Calculated properties

Crystal  System  Method  Remark  Result
gaseous Ru(allyl)Br(CO)  name: (allyl)bromo(carbonyl)ruthenium  binary-encounter-Bethe (BEB) theory on G0W0 levels//ωB97X-D3(BJ)  not checked against measurements  σ_max (total electron-impact ionization) 21.3 Å²; peak position of the electron-impact ionization cross section 73 eV
gaseous MgMe(NH2)  name: amido(methyl)magnesium  binary-encounter-Bethe (BEB) theory on Hartree-Fock orbitals with an ωB97M-V threshold  this method missed its lab check  σ_max (total electron-impact ionization) 8.94 Å²
gaseous WO2H  name: hydridodioxotungsten  binary-encounter-Bethe (BEB) theory on G0W0 levels//ωB97X-D3(BJ)  not checked against measurements  σ_max (total electron-impact ionization) 8.30 Å²; peak position of the electron-impact ionization cross section 84 eV
gaseous NH  name: imidogen  binary-encounter-Bethe (BEB) theory on Hartree-Fock orbitals with an ωB97M-V threshold  this method missed its lab check  σ_max (total electron-impact ionization) 2.10 Å²
gaseous AlMe(NEtMe)  name: (ethylmethylamido)(methyl)aluminium  binary-encounter-Bethe (BEB) theory on Hartree-Fock orbitals with an ωB97M-V threshold  this method missed its lab check  σ_max (total electron-impact ionization) 16.7 Å²
gaseous BMe2(Me-amd)  name: (N,N'-dimethylacetamidinato)dimethylborane  binary-encounter-Bethe (BEB) theory on Hartree-Fock orbitals with an ωB97M-V threshold  this method missed its lab check  σ_max (total electron-impact ionization) 21.8 Å²
gaseous GaH3(AsH3)  name: (arsine)trihydridogallium  binary-encounter-Bethe (BEB) theory on G0W0 levels//ωB97X-D3(BJ)  this method missed its lab check  σ_max (total electron-impact ionization) 9.85 Å²
gaseous SiCpF2  name: (cyclopentadienyl)difluorosilicon  binary-encounter-Bethe (BEB) theory on G0W0 levels//ωB97X-D3(BJ)  this method missed its lab check  σ_max (total electron-impact ionization) 16.5 Å²
gaseous HtBu-amd  name: N,N'-di-tert-butylacetamidine  binary-encounter-Bethe (BEB) theory on G0W0 levels//ωB97X-D3(BJ)  this method missed its lab check  σ_max (total electron-impact ionization) 34.0 Å²
gaseous GeH2(SMe2)  name: (dimethyl sulfide)dihydridogermanium  binary-encounter-Bethe (BEB) theory on G0W0 levels//ωB97X-D3(BJ)  this method missed its lab check  σ_max (total electron-impact ionization) 15.5 Å²
gaseous MoO2Cl(OMe)  name: chloro(methoxo)dioxomolybdenum  binary-encounter-Bethe (BEB) theory on G0W0 levels//ωB97X-D3(BJ)  not checked against measurements  σ_max (total electron-impact ionization) 14.9 Å²; peak position of the electron-impact ionization cross section 86 eV
gaseous ZnMe(tBu)  name: (tert-butyl)(methyl)zinc  binary-encounter-Bethe (BEB) theory on Hartree-Fock orbitals with an ωB97M-V threshold  this method missed its lab check  σ_max (total electron-impact ionization) 16.8 Å²
gaseous PFBr2  name: dibromofluorophosphine  binary-encounter-Bethe (BEB) theory on G0W0 levels//ωB97X-D3(BJ)  this method missed its lab check  σ_max (total electron-impact ionization) 12.3 Å²
gaseous Zr(NCO)(NMe2)3  name: tris(dimethylamido)(isocyanato)zirconium  binary-encounter-Bethe (BEB) theory on G0W0 levels//ωB97X-D3(BJ)  not checked against measurements  σ_max (total electron-impact ionization) 35.5 Å²; peak position of the electron-impact ionization cross section 76 eV
gaseous P(OH)  name: hydroxophosphorus  binary-encounter-Bethe (BEB) theory on G0W0 levels//ωB97X-D3(BJ)  this method missed its lab check  σ_max (total electron-impact ionization) 5.64 Å²
gaseous CrCl3  name: chromium trichloride  binary-encounter-Bethe (BEB) theory on G0W0 levels//ωB97X-D3(BJ)  not checked against measurements  σ_max (total electron-impact ionization) 13.2 Å²; peak position of the electron-impact ionization cross section 74 eV